Calculated properties

Ge6SiC3 (No. 8); GFN1-xTB (tight binding); density of states within about 0.4 eV of the Fermi level: 0.037 states/eV per atom; energy of mixing from Ge3Si2 and Ge3C2 in the Cm structure: -15.01 meV/atom
Y-Ag-In compound YAg4In (No. 216), neutral In vacancy, periodic cell with 24 atoms; PW91 (remark: doubtful); density of states within about 0.4 eV of the Fermi level: 0.380 states/eV per atom
barium niobium tin oxide Ba2NbSnO6 (No. 123), neutral O vacancy (next to 1 Nb and 1 Sn), periodic cell with 30 atoms; PBE (remark: doubtful); density of states within about 0.4 eV of the Fermi level: 0.162 states/eV per atom
titanium cobalt nickel silicide Ti2CoNiSi8 (No. 65), Mn substituting for Ti, 1 out of 4; PBE; density of states within about 0.4 eV of the Fermi level: 0.377 states/eV per atom; spin polarisation near the Fermi level: 1.29 %
ordered PtS0.4Se1.6 (No. 164), Sb substituting for Se (site 2 of 4), 12.5% Sb doping; vdW-DF-cx; density of states within about 0.4 eV of the Fermi level: 0.291 states/eV per atom
Fe-Co compound Fe7Co (No. 139), neutral Co vacancy, biaxially strained by -2.4% in the (001) plane, cell of 32 atoms; PBE; density of states within about 0.4 eV of the Fermi level: 0.915 states/eV per atom; spin polarisation near the Fermi level: 16.47 %; net spin moment of the cell: 67.28 μB; largest spin moment on one atom: 2.342 μB
GeSi3C3Sn (P3m1); SCAN; density of states within about 0.4 eV of the Fermi level: 0.112 states/eV per atom
B2 PdMn (Pm-3m); r2SCAN; density of states within about 0.4 eV of the Fermi level: 0.468 states/eV per atom; largest spin moment on one atom: 4.177 μB; vs measured: PdMn (P4/mmm): ordered moment = 4.4 μB (for Mn, neutron diffraction)